Ag (Fm-3m), H trapped at a vacancy, H next to 5 Ag
functional: r²SCAN+rVV10 on rescaled r²SCAN geometries
binding energy of interstitial hydrogen to the vacancy excluding ZPE (positive for attraction): 0.21 eV
energy released when the vacancy captures an interstitial H atom (positive if exothermic, with r²SCAN zero-point correction): 0.19 eV

SiGe (F-43m), silicon recoil atom, struck atom bonded to 4 Ge, 20.6 eV transferred, single event, 144 atoms per cell, 0 K, initial momentum along [-1 -0.72 0.65], 11° off the direction to a bonded atom, Ge lying 2.4 Å downrange at a lateral offset of 0.5 Å
functional: HSE06 on r²SCAN geometries
remark: not checked against measurements
stored defect energy after relaxation: 7.18 eV

F-doped rutile TiO2 with 4 F replacing O and 1 Ti vacancy per 8 formula units, lowest arrangement found, stress-free, space group C2/m, the ideal rutile cell's axes a ≤ b, single domain at 0 K and fixed strain
functional: r²SCAN+rVV10 with PBEsol's Born charges and ε∞
remark: this method missed its lab check; undoped rutile TiO2 comes out much too soft
secant permittivity along b between ±1 MV/cm: 79.7
ΔPb from 0 to 1 MV/cm (E ∥ b): 6.97 μC/cm2
energy storage density at 1 MV/cm along b: 3.37 J/cm³

gaseous SbO2Cl, name: chlorodioxoantimony
functional: ωB97M-V without VV10//ωB97X-D3(BJ)
dipole moment μ: 1.49 D

Al (Fm-3m), sulfur in an interstitial position
functional: DFT (PBEsol)
remark: not checked against measurements; may not be converged with the cell's size
ΔEf relative to the most stable S site: 1.00 eV

the reaction Co(tmeda)Cl2(g) + Si3H8(g) → CoSi2(s) + tmeda(g) + SiCl2(g) + 4 H2(g), tmeda: tetramethylethylenediamine
functional: RPBE//rev-vdW-DF2
remark: this method missed its lab check, putting depositions too far uphill
ΔE_elec of reaction: -1.04 eV
Gibbs free energy of reaction at 200 °C and 1 bar partial pressure of each gas: -3.41 eV
Gibbs free energy of reaction at 300 °C and 1 bar partial pressure of each gas: -3.84 eV
Gibbs free energy of reaction at 400 °C and 1 bar partial pressure of each gas: -4.27 eV

the reaction Al(CH3)2* → Al(CH3)* + CH3* on Mo(111)
functional: rev-vdW-DF2
r(Al···C) of the scissile bond in the transition structure: 2.45 Å
ν_imag of the transition state (magnitude, slab frozen): 94 1/cm
net charge on the adsorbate at the saddle point (Bader partitioning): -0.12 e
zero-point energy correction to the forward activation energy: -0.02 eV

WSi2 (I4/mmm)
functional: PBEsol on rescaled r²SCAN geometries
formation energy: -0.45 eV/atom
measured: formation enthalpy -22.2 kcal/mol (298 K)

TiTaN2 (I4_1/amd), copper diffusing by the vacancy mechanism, ordered alloy, substitutional on the N site, paired with a N vacancy
functional: DFT (r2SCAN)
remark: this method missed its lab check; diffusion in real samples may be far faster
diffusion activation energy at the equilibrium vacancy concentration, N2 reference: 4.18 eV

a-SiO2 at a surface coverage of 4.1 OH/nm², reaction O-H* + Si2H6 → O-SiH2(SiH3)* + H2 (first ligand exchange), periodic cell with a 1.45 nm² cross section
functional: HSE06-D3(BJ)//r²SCAN+rVV10
remark: one patch of a glass that a learned potential made
E_LUMO − E_vac of the slab after reaction, with any gaseous byproduct removed: -1.70 eV

amorphous InGaZnO4 quenched at 3 K/ps, O atom (bonded to 2 In and 1 Zn; 3.55 Å from the defect) at an O vacancy (charge +2; the missing O was bonded to 2 Ga and 2 Zn; nearest metals Ga at 2.1 Å, Zn at 2.2 Å, Zn at 2.3 Å, Ga at 2.3 Å and In at 3.4 Å)
functional: DFT (r2SCAN)
remark: not checked against measurements; a learned potential made the glass; without the cell's charged background, about 0.2 eV higher per unit of positive charge; with the core hole its sign may differ
initial-state O 1s binding energy relative to the average for oxygen in the defect-free film: -0.16 eV
initial-state chemical shift of the O 1s XPS binding energy from the same atom's defect-free value: -0.19 eV

BaSb2 (P2_1/m), DFT-r2SCAN optimised structure, b0 < a0 < c0
functional: r²SCAN with spin–orbit coupling + Boltzmann transport with a constant mean free path
remark: the same calculation in r2SCAN missed its lab check; without dispersion, so weakly bound layers or chains may lie too far apart; its Fermi surface is small, so slight doping could change this greatly
ordinary RH at 295 K (low-field limit, directional average, negative if electron-like): -209 ×10⁻¹⁰ m³/C